First-principles data

Compound; Space group; System; Functional; Remark; Result
an adatom of Ge on free-standing monolayer GeS (puckered); -; -; rev-vdW-DF2; "an unsure charge correction; such values missed their lab check"; "(0/-) CTL above the VBM 1.64 eV; (0/-) CTL below the CBM 0.02 eV; vacuum-aligned ε(0/-1) -3.52 eV; (-/2-) CTL above the VBM 2.15 eV; (-/2-) CTL below the CBM -0.50 eV; vacuum-aligned ε(-1/-2) -3.00 eV"
a-InGaZnO₄ obtained at a quenching rate of 3 K ps⁻¹; -; "O atom (bonded to 3 Ga; 2.92 Å from the defect) at an O vacancy (charge +2; the missing O was bonded to 3 Ga; nearest metals Ga at 1.7 Å, Ga at 2.1 Å, Ga at 2.7 Å, Ga at 2.7 Å and In at 3.3 Å)"; r²SCAN; "such values missed their lab check; a learned potential made the glass; includes a lasting rearrangement of the glass"; "¹⁷O NMR quadrupolar coupling parameter C_Q 5.07 MHz; electric field gradient asymmetry parameter 0.81"
As dangling bond, one As, one Ga and one In backbond, near the Al₂O₃/In₀.₅Ga₀.₅As(001) interface with As-terminated In₀.₅Ga₀.₅As; -; 1.3 Å into the In0.5Ga0.5As from interface 1, the upper As-terminated (001) face of In0.5Ga0.5As against Al2O3, total charge 0, reaction: As-H + HF → As-F + H2; r²SCAN; "one path at one site in one model; an end point may not be fully relaxed; more than one step, with one saddle converged; not checked against measurements"; reverse activation energy 1.08 eV
free-standing 2H-WSe₂ monolayer with an Ti interstitial inside the layer; -; -; r2SCAN+rVV10; "the same atoms are lower as another defect; such values missed their lab check"; "(+/0) CTL above the VBM 0.05 eV; (+/0) CTL below the CBM 1.65 eV; vacuum-aligned ε(+1/0) -5.29 eV; (0/-) CTL above the VBM 1.68 eV; (0/-) CTL below the CBM 0.02 eV; vacuum-aligned ε(0/-1) -3.67 eV"
4H-SiC; -; B(C) defect, 4H polytype, charge 0, spin 1/2, on the quasi-cubic site of C, about C1 symmetry, nucleus: Si with 3 C at 1.87 to 1.90 Å and 1 B at 1.99 Å, 1.99 Å from the atom with the most spin; HSE; -; "spin-up minus spin-down electron count in the atom's Voronoi cell 0.093 electrons; site-projected net spin of s character (PAW sphere) 0.004 electrons; p-projected spin magnetization within the atom's PAW sphere 0.054 electrons; d-projected spin magnetization within the atom's PAW sphere 0.013 electrons"
gas-phase dissociation Al(acac)⁺ → Al + acac⁺ (rearranged); -; acac: acetylacetonato; ωB97M-V//ωB97X-D3(BJ); not checked against measurements; E_diss at 0 K 6.60 eV
pair of neutral Ne and Pb atoms in vacuum; -; lowest-lying state found, measured from the free-atom dissociation limit; scalar-relativistic Hartree-Fock; not checked against measurements; "E_int at R = 0.6 Å 714.9 eV; E_int at R = 0.7 Å 423.1 eV; E_int at R = 0.8 Å 263.5 eV"
C at the CSL interface of Rh(111) with two graphene layers; -; most stable site, one solute atom per 0.81 nm², matched at 13:16 surface cells, rotated by 13.9°, graphene strained by -1.6% and -1.6%; r2SCAN+rVV10; an idealized interface, with no sites tried inside the graphene; "shortest C-Rh distance from the solute 1.86 Å; net Bader charge of the C solute -0.43 e; on-site moment of the C solute by Hirshfeld population analysis 0.00 μ_B; C solute Voronoi volume 12.2 Å³"
NH₂/H-terminated Si(100)-(2×1) (one of each per dimer, all NH₂ on the same side of the dimer row); -; gain peak (mostly the antisymmetric deformation of CH3 bonded to Si) in the infrared difference spectrum (after less before, reacting groups only, field normal to the surface, 20 cm-1 line width) of the step N-H* + SiMe3(NMe2) → N-SiMe3* + HNMe2, supercell cross-section 1.2 nm²; r2SCAN+rVV10; the product may have lower forms; ω_harm 1448 cm-1
fcc Rh(111) / one sheet of 2H-MoS2 / fcc Rh(111) junction; -; listed from the bottom up, matched at 4:3:4 surface cells, strained by up to 1.3%, each crystal's close-packed rows turned from the last one's by 30° then 30°, the two leads twinned, taking the sheet's zigzag rows; r2SCAN+rVV10; "the same calculation in r2SCAN missed its lab check; an idealized interface; it has moments that may be an artifact"; work of adhesion (between the 2H-MoS2 and the upper Rh) 1.72 J/m²
cubic Y2O3; Ia-3; N on O's site, charge +2, spin 1/2, about C1 symmetry; HSE; -; "net spin magnetization summed over all N sites 0.70 electrons; net spin magnetization summed over all O sites 0.26 electrons; net spin magnetization summed over all Y sites 0.04 electrons"
bare Rh(111) surface; -; "C atom (in C2H5Zn; bonded to 3 H and C) of reacted ZnEt2 (split into C2H5Zn (on Rh) and C2H5 (on Rh)), surface coverage 1.01 nm⁻²"; r2SCAN on r2SCAN+rVV10 geometries; other products may be lower; ground-state q_Bader(C) 0.02 e
Ge; -; N(Ge)-Hᵢ complex, at the measured lattice, charge 0, C3v symmetry, local vibrational mode: the 4th highest of 4, 2-fold degenerate; r²SCAN; -; "Δω_harm (H→D at the defect) -5.5 cm-1; H/D wavenumber ratio in the harmonic approximation on deuteration of the defect 1.014; Δω_harm (¹⁴N → ¹⁵N at the defect N) -11.5 cm-1"
gas-phase dissociation Zn(OEt)2⁺ → Zn(OEt)⁺ + OEt; -; -; ωB97M-V//ωB97X-D3(BJ); "not checked against measurements; a structure keeps a stray imaginary mode"; E_diss at 0 K 2.53 eV
AlN(101̄0) with NH₂ on every surface Al and H on every surface N, one per atom; -; "reaction N-AlMe(OiPr)* + H → N-Al(OiPr)* + CH4 (ligand's removal by a hydrogen atom; following N-H* + AlMe2(OiPr) → N-AlMe(OiPr)* + CH4; the grafted Al is bonded to one N and one NH2 of the surface), periodic surface cell, 0.93 nm²"; rev-vdW-DF2//r2SCAN+rVV10; not checked against measurements; "energy barrier measured from the adsorbed state 0.82 eV; apparent barrier referenced to separated reactants 0.50 eV; energy barrier of the reverse surface reaction, from adsorbed products 2.06 eV"
amorphous multicomponent oxide with In, Ga and Zn cations in a mole ratio of 5:1:3; -; "O atom (bonded to 2 In and 2 Zn; 3.00 Å from the defect) at an O vacancy holding one H (charge -1; as H on metal; the missing O was bonded to 1 Ga and 2 Zn; nearest metals Zn at 2.0 Å, Zn at 2.0 Å, Ga at 2.1 Å, In at 2.6 Å and Ga at 3.3 Å)"; LAK on r2SCAN geometries; "such values missed their lab check; a learned potential made the glass; metals trap two of the electrons, and in HSE06 such forms are almost never as stable as charge +1"; ¹⁷O NMR quadrupolar coupling parameter C_Q 2.35 MHz
gas-phase dissociative ionization e⁻ + ZnMeCl → ZnMe⁺ + Cl + 2 e⁻; -; -; r2SCAN-D4//ωB97X-D3(BJ); not checked against measurements; reaction threshold energy from thermochemistry at 0 K 12.11 eV
CHCHCCHCHC on Co(0001); -; -; RPBE//rev-vdW-DF2; the same calculation in rev-vdW-DF2 missed its lab check; ΔE_form (ref. CH₄(g) and H₂(g)) 8.91 eV
alpha-quartz SiO₂; P3₂21; Na(Si) defect; r²SCAN; -; Na local moment for q = 0 (PAW sphere) 0.00 μ_B
amorphous Ga-Zn oxide (Ga:Zn = 1:5); -; "O atom (neighbours Zn at 1.85 Å (which has 3 O), Zn at 1.89 Å (4 O), Zn at 1.89 Å (4 O); 3.14 Å from the defect) at interstitial H (charge 0; as H on metal; nearest metals Zn at 1.7 Å, Zn at 1.8 Å, Zn at 3.1 Å, Zn at 3.3 Å and Ga at 3.3 Å)"; LAK on r2SCAN geometries; "a learned potential made the glass; the structure isn't a minimum in HSE06; this form is never the stable one in HSE06"; "A_iso(¹⁷O) -14.8 MHz; ¹⁷O hyperfine coupling Axx (smallest-magnitude principal value) -2.3 MHz; intermediate-magnitude principal value of the ¹⁷O hyperfine tensor -2.6 MHz; largest-magnitude principal value of the ¹⁷O hyperfine tensor -39.4 MHz"
amorphous In-Zn-O with In:Zn = 1:3; -; "Zn atom (bonded to 4 O; 3.90 Å from the defect) at interstitial H (charge +1; as a hydroxyl; nearest metals Zn at 2.3 Å, In at 2.7 Å, Zn at 2.7 Å, Zn at 2.8 Å and In at 2.8 Å)"; r²SCAN; "not checked against measurements; a learned potential made the glass; without the cell's charged background, about 0.2 eV higher per unit of positive charge; with the core hole its sign may differ"; "initial-state Zn 1s core-level binding energy shift relative to the Zn average in the defect-free film 0.08 eV; initial-state ΔBE(Zn 1s) vs. the same atom without the defect -0.08 eV"
H/Si(110) surface, H-covered everywhere but the reaction site; -; "reaction SiH2Cl* → SiH* + HCl(g) (elimination from an adsorbed fragment; the group's Cl leaves with one of its own H atoms) at two bonded surface atoms (Ge-SiH2Cl and Ge-H), periodic surface cell, 1.25 nm²"; HSE06-D3(BJ)//r2SCAN+rVV10; not checked against measurements; "reaction energy with products at infinite separation 2.91 eV; E_rxn, adsorbed final state, no desorption 2.60 eV; desorption energy of the volatile product 0.31 eV"
elementary reaction TaNF₂* + H* → TaNF* + HF* on ε-TaN(101̄1) with N termination; -; -; r2SCAN+rVV10//rev-vdW-DF2; "the same calculation in rev-vdW-DF2 missed its lab check; the saddle is only one stage's, and another may be higher; freeing the products takes more than this barrier; DFT didn't follow the whole path; a reactant or product has no intact minimum"; activation barrier from reactants adsorbed at infinite separation 3.36 eV
dissociative ionization of gas-phase AlFCl by electron impact to give AlCl⁺ + F + 2e⁻; -; -; PBE0-D3(BJ)//ωB97X-D3(BJ); not checked against measurements; reaction threshold energy from thermochemistry at 0 K 13.73 eV
gaseous V(iPr)Cl3⁻; -; triplet, anion of: trichloro(isopropyl)vanadium; ωB97X-D3(BJ); -; ZPE 2.610 eV
amorphous multicomponent oxide with In, Ga and Zn cations in a mole ratio of 4:2:3; -; "O atom (bonded to 4 In; 3.72 Å from the defect) at an O vacancy holding one H (charge -1; as H on metal; the missing O was bonded to 2 In and 2 Zn; nearest metals Zn at 1.8 Å, Zn at 1.9 Å, In at 2.1 Å, In at 2.5 Å and Zn at 3.6 Å)"; r²SCAN; "not checked against measurements; a learned potential made the glass; it may ionize in a larger cell; metals trap two of the electrons, and in HSE06 such forms are almost never as stable as charge +1; without the cell's charged background, about 0.2 eV higher per unit of positive charge; with the core hole its sign may differ"; "initial-state O 1s core-level binding energy shift relative to the O average in the defect-free film 0.38 eV; initial-state ΔBE(O 1s) vs. the same atom without the defect 0.13 eV"
reaction Co(CH3C(CH2)CH3)Cl* → CoCl* + CH3C(CH2)CH3* on Al/Co-terminated CoAl(110); -; -; harmonic transition-state theory on RPBE//rev-vdW-DF2; "the saddle has no imaginary mode on a rigid slab; the program warned about an electronic state"; "log10(k1/s⁻¹), forward step, T = 200 °C 3.1; log10(k1/s⁻¹), forward step, T = 300 °C 4.6; log10(k1/s⁻¹), forward step, T = 400 °C 5.7"
oxygen interstitial close to the amorphous SiO₂/amorphous InGaZnO₄ interface; -; d = 1.6 Å from interface 2 into a-SiO₂, bonding: 2 O (q = +2), 2 Si (q = -2); HSE; "one site in one model; its depth differs with its charge; this method missed its lab check"; isotropic part of the 17O hyperfine tensor at the atom with the largest spin, charge state +1 -48.9 MHz
gaseous SrCl2⁻; -; doublet, anion of: strontium dichloride; ωB97X-D3(BJ); -; ZPE 0.036 eV
alpha-AlF3; R-3c; interstitial C; r2SCAN with HSE06 band edges; "a lower state may be missing; such peaks were too low in GaN"; emission peak energy for radiative electron capture in charge state +1 3.86 eV
H-transfer step from adsorbed CHCHCHC to the Ir(111) surface, CHCHCHC* → CCHCHC* + H*; -; -; optB88-vdW//rev-vdW-DF2; not checked against measurements; reaction energy with each species adsorbed separately -0.21 eV
CH3CH(CH3)OH adsorbed on Si-terminated C54-TiSi2(111); -; -; rev-vdW-DF2; -; "adsorption-induced change in zero-point energy 0.03 eV; Bader net charge Q_ads -0.05 e; adsorption-induced work function change at a coverage of one adsorbate per 1.36 nm² -0.60 eV; harmonic ν_max of the adsorbate 3389 cm-1"